reaction CuCl* + Si* → Cu* + SiCl* on Cu(111) by RPBE//rev-vdW-DF2 (remark: this method puts whole depositions too far uphill) => reaction energy with each species adsorbed separately -0.47 eV
OH adsorbed on Mo(110) precovered with 1.7 (CH3)3CN per nm², 1.75 nm² cell by RPBE//rev-vdW-DF2 (remark: the same calculation in rev-vdW-DF2 missed its lab check on clean surfaces) => formation energy relative to H2O(g) and H2(g) -0.86 eV
clean (0001) surface of ruthenium, surface Ru atom (bonded to 9 Ru, and to Cl and Sn of the adsorbate; level with the adsorbate-free surface's top heavy atom) beside reacted SnCl4 (split into Sn (on Ru) and 4 × Cl (on Ru)), coverage 0.99 per nm² by r2SCAN+rVV10 (remark: other products may be lower) => shortest Ru–Ru bond length 2.60 Å, length of the longest ruthenium–ruthenium bond 2.75 Å, bond length between surface Ru and adsorbate Cl 2.50 Å, bond length between surface Ru and adsorbate Sn 3.14 Å
CaNiGe2 (Cmcm), r2SCAN structure, axes c < a < b by r2SCAN with spin–orbit coupling => areal ballistic conductance for transport normal to the (111) plane 0.595 ×10¹⁵ S/m²
dissociative electron attachment to gas-phase C2HF5 yielding H⁻ and C2F5, parent molecule: pentafluoroethane by r2SCAN-D4//ωB97X-D3(BJ) (remark: not checked against measurements) => reaction threshold energy from thermochemistry at 0 K 3.44 eV
two-atom system of uncharged O and Ca in free space, lowest electronic state found, the interaction energy over the bare nuclei's repulsion by scalar-relativistic r2SCAN (remark: not checked against measurements) => V(r)/[Z₁Z₂e²/(4πε₀r)] at a separation of 0.35 Å 0.156, V(r)/[Z₁Z₂e²/(4πε₀r)] at a separation of 0.4 Å 0.130, V(r)/[Z₁Z₂e²/(4πε₀r)] at a separation of 0.45 Å 0.110, V(r)/[Z₁Z₂e²/(4πε₀r)] at a separation of 0.5 Å 0.0925, V(r)/[Z₁Z₂e²/(4πε₀r)] at a separation of 0.6 Å 0.0616, V(r)/[Z₁Z₂e²/(4πε₀r)] at a separation of 0.7 Å 0.0395
electron-impact cracking of HfFCl3 gas to HfFCl2⁺ + Cl + 2e⁻ by PBE0-D3(BJ)//ωB97X-D3(BJ) (remark: not checked against measurements) => reaction threshold energy from thermochemistry at 0 K 13.05 eV
a-In-Zn-O (cation ratio In:Zn = 1:1), In atom (neighbours O at 2.08, 2.12, 2.15, 2.20 and 2.23 Å; H at 2.22 Å; nearest metal Zn at 2.93 Å; 2.22 Å from the defect) at interstitial H (charge 0; as H on metal; nearest metals Zn at 1.7 Å, In at 2.2 Å, Zn at 2.3 Å, In at 2.6 Å and Zn at 2.9 Å) by HSE06 on r2SCAN geometries (remark: a learned potential made the glass; the structure isn't a minimum in HSE06; this method's Ga and In couplings were 30 to 70% too small in two measured radicals; the isotropic part lacks core polarization; this form is never the stable one in HSE06) => ¹¹⁵In isotropic hyperfine coupling constant -188 MHz, ¹¹⁵In hyperfine interaction along the principal axis of weakest coupling -173 MHz, ¹¹⁵In HFCC (intermediate-magnitude principal component) -195 MHz, largest-magnitude principal value of the ¹¹⁵In hyperfine tensor -196 MHz